Computed values

Cs2PbSnBr6 in P4/mmm, +2.4% biaxial strain in the (110) plane | GGA-PBE | lattice strain Δd/d_0 of the (110) planes: -2.181 %
PbGe2C in P3m1, under 6 GPa | rev-vdW-DF2 | average volume per atom: 18.1 Å³ per atom